DFT results

When CaPd2Ge2 [I4/mmm] is calculated with PBEsol, the V/N is 18.4 Å³/atom.